DFT results

r²SCAN gives C8H32B6CrO2 (P2_1/c) (remark: not the ground state; doubtful: the run may have ended in a false, metastable or unconverged electronic or spin state) a calculated band gap of 1.72 eV. r²SCAN gives Cs4RbCuSb2 (R-3m) (+2% uniaxial strain along [1-100]) a calculated band gap of 1.04 eV. PBEsol gives NiCu3PdSc (R3m) (biaxially strained by +1.5% in the (0001) plane) a calculated band gap of 0.00 eV. HSE06 gives D022-MgAl3 (I4/mmm) a calculated band gap of 0.00 eV. r²SCAN predicts that Ni8Si (I4/mmm) has a calculated band gap of 0.00 eV. r²SCANh predicts that C42F28 (P-1) has a calculated band gap of 1.99 eV. r²SCAN predicts that W2Ge3 (C2/m) has a calculated band gap of 0.00 eV. r²SCAN+rVV10 predicts that CdAuKS2 (P2/c) has a calculated band gap of 2.35 eV. rev-vdW-DF2 gives Se (elemental selenium) (C222_1) (ε = +1% along [100], all other strain components zero) a calculated band gap of 0.74 eV. Experiment gives unstrained Se (hexagonal, P3121) a band gap of 1.74 eV (300 K). r²SCAN gives Ni4PdPt2 (C2/m) (FM ordering) a calculated band gap of 0.00 eV. HSE06 predicts that BiSbSe3 (P2_1/m) has a calculated band gap of 0.91 eV. HSE06 predicts that BaGeAs2O8 (C2/m) (+1.6% biaxial strain in the (001) plane) has a calculated band gap of 4.79 eV. PBEsol gives Nb3Sr2O8 (C2/m) (remark: doubtful: a missing or small moment may come from starting with too little spin, or none) a calculated band gap of 0.00 eV. HSE06 predicts that Ti3SrBa2O9 (Cm) has a calculated band gap of 3.54 eV. HSE06 gives Ni3Co3MoTa (Amm2) a calculated band gap of 0.00 eV. MVS predicts that Zn3InAlSe6 (R3) (+3% biaxial strain in the (0001) plane) has a calculated band gap of 2.37 eV.